rev-vdW-DF2 run on H2O on Ru/Si-terminated RuSi(110) (CsCl type) with 13.4 O/nm² precoverage, supercell area of 0.97 nm² (remark: the surface itself rearranges; the layer has a lower arrangement that the search missed; may include a further rebuilding of the surface) finished: shortest O–Si bond length between adsorbate and surface = 1.89 angstrom, adsorbate O–H bond length = 0.98 angstrom
r²SCAN+rVV10 run on adsorption structure of H2O2 on bare, non-hydroxylated β-Si3N4(0001), molecularly adsorbed at 0.67 per nm² (remark: the surface is metastable, as it has a lower form; at best metastable, as a reacted form is lower in r2SCAN+rVV10) finished: shortest bond from adsorbate O to surface Si = 1.81 angstrom, shortest donor-H-to-acceptor distance in O-H···N hydrogen bonds from the adsorbate = 1.58 angstrom, maximum adsorption-induced O–H bond length change = 0.067 angstrom, largest adsorption-induced change in O-O bond length = 0.002 angstrom